DFT results

| crystal | space group | system | theory | remark | result |
|---|---|---|---|---|---|
| rhombohedral FePd | No. 166 | neutral Fe-on-Pd antisite defect, 32-atom supercell | PBE | - | density of states within about 0.4 eV of the Fermi level 0.970 states/eV per atom; spin polarisation near the Fermi level -64.87 %; net spin moment of the cell 53.26 μB; largest spin moment on one atom 2.984 μB |
| Mo3ReTe8 | Pmm2 | - | PBE | - | density of states within about 0.4 eV of the Fermi level 0.236 states/eV per atom |
| trigonal TaWS2Se2 | No. 156 | neutral W-on-Ta antisite defect, 24-atom supercell | rev-vdW-DF2 | doubtful | density of states within about 0.4 eV of the Fermi level 0.292 states/eV per atom |
| rhombohedral Mg2Ni3P | No. 166 | - | PBEsol | - | density of states within about 0.4 eV of the Fermi level 0.486 states/eV per atom |
| NaTl | Fd-3m | In substituting for Tl, 12.5% In | PBEsol | - | density of states within about 0.4 eV of the Fermi level 0.285 states/eV per atom |
| hexagonal HfMoN2 | No. 187 | - | revPBE | - | density of states within about 0.4 eV of the Fermi level 0.277 states/eV per atom |
| cubic Li3Zn | No. 225 | Bi-on-Zn substitution, 1 in every 8 substituted | r2SCAN | - | density of states within about 0.4 eV of the Fermi level 0.371 states/eV per atom |
| tetragonal ordered CdS0.5Se0.5 | No. 123 | As-on-S substitution, x_As = 25% | PBEsol | doubtful | density of states within about 0.4 eV of the Fermi level 0.306 states/eV per atom |
| delta3-MoN | - | Sn-on-Mo substitution (site 2 of 2), x_Sn = 4.17% | r2SCAN | - | density of states within about 0.4 eV of the Fermi level 0.354 states/eV per atom |
| tetragonal TaSiAs | No. 129 | - | PBE | - | density of states within about 0.4 eV of the Fermi level 0.256 states/eV per atom |
| L11 PtPd | - | Cu-on-Pt substitution, 1 in every 16 substituted | PBE | doubtful | density of states within about 0.4 eV of the Fermi level 1.549 states/eV per atom |
| trigonal In3P2As | No. 164 | Se-on-P substitution, 1 in every 8 substituted | rSCAN | - | density of states within about 0.4 eV of the Fermi level 0.377 states/eV per atom |
| trigonal Ir3Ni2PtCu3 | No. 157 | - | PBE | - | density of states within about 0.4 eV of the Fermi level 1.148 states/eV per atom; spin polarisation near the Fermi level -15.44 %; largest spin moment on one atom 0.615 μB; energy of mixing from IrNiCu and IrPtCu in the P3m1 structure -20.16 meV/atom |
| trigonal ordered Sn0.5Ge0.5 | No. 156 | neutral Ge monovacancy (site 2 of 3), 24-atom supercell | RPBE | doubtful | density of states within about 0.4 eV of the Fermi level 0.302 states/eV per atom |
| trigonal TiNbB4 | No. 164 | - | vdW-DF-cx | - | density of states within about 0.4 eV of the Fermi level 0.259 states/eV per atom |
| rutile-type RuO2 | - | P-on-O substitution, 1 in every 16 substituted | r2SCAN | - | density of states within about 0.4 eV of the Fermi level 0.608 states/eV per atom |
| PtNi2 | P-3m1 | Ag substituting for Ni, under -3% of biaxial strain in the (0001) plane ({111} on the underlying cubic axes), 25% Ag | PBEsol | - | density of states within about 0.4 eV of the Fermi level 1.183 states/eV per atom; spin polarisation near the Fermi level -53.40 %; net spin moment of the cell 2.23 μB; largest spin moment on one atom 0.717 μB |
| rhombohedral Ti2Mo2C3 | No. 160 | neutral Ti monovacancy (site 2 of 2), 28-atom supercell | LAK | - | density of states within about 0.4 eV of the Fermi level 0.424 states/eV per atom |
| hexagonal LaRu3B2 | No. 191 | Y-on-La substitution, x_Y = 16.7% | PBE | - | density of states within about 0.4 eV of the Fermi level 0.723 states/eV per atom |
| tetragonal Li2MnNiO4 | No. 119 | - | PBEsol | - | density of states within about 0.4 eV of the Fermi level 0.272 states/eV per atom; spin polarisation near the Fermi level 25.59 %; largest spin moment on one atom 3.270 μB |
| trigonal NbMo3C2N2 | No. 156 | - | r2SCAN | - | density of states within about 0.4 eV of the Fermi level 0.278 states/eV per atom |
| Ni2GeSi | P21/m | Co substituting for Ni (site 1 of 2), 6.25% Co | PBEsol | - | density of states within about 0.4 eV of the Fermi level 0.300 states/eV per atom |
| orthorhombic NbTi3O8 | No. 65 | neutral O monovacancy (site 3 of 3), 24-atom supercell | GFN1-xTB (tight binding) | - | density of states within about 0.4 eV of the Fermi level 0.787 states/eV per atom |
| rhombohedral WSiC2 | No. 160 | neutral Si monovacancy, 28-atom supercell | optB88-vdW | - | density of states within about 0.4 eV of the Fermi level 0.374 states/eV per atom |
| cubic Si4GeC3 | No. 215 | - | PBEsol | doubtful | density of states within about 0.4 eV of the Fermi level 0.120 states/eV per atom |
| tetragonal Ti3HfCN3 | No. 123 | neutral Hf monovacancy, 32-atom supercell | rVV10 | - | density of states within about 0.4 eV of the Fermi level 0.337 states/eV per atom |
| antifluorite Ir2P | - | neutral Ir monovacancy, 24-atom supercell | PBE | - | density of states within about 0.4 eV of the Fermi level 0.425 states/eV per atom |
| trigonal NiCuAl | No. 156 | neutral N interstitial, 27-atom supercell | MS2 | - | density of states within about 0.4 eV of the Fermi level 0.565 states/eV per atom |
| W2MoGe2Si4 | Imm2 | neutral W vacancy, 27-atom cell | RPBE | - | density of states within about 0.4 eV of the Fermi level 0.177 states/eV per atom |
| monoclinic Ti3Nb2CN4 | No. 8 | - | r²SCAN+SOC | - | density of states within about 0.4 eV of the Fermi level 0.381 states/eV per atom |
| 1T-NbS2 | P-3m1 | neutral S interstitial, under +1% of biaxial strain in the (0001) plane, 27-atom cell | PBE | - | density of states within about 0.4 eV of the Fermi level 0.370 states/eV per atom |
| CaMg4Y | F-43m | Mn substituting for Mg, 1 in 16 | PBEsol | - | density of states within about 0.4 eV of the Fermi level 0.857 states/eV per atom; spin polarisation near the Fermi level -9.47 %; largest spin moment on one atom 3.807 μB |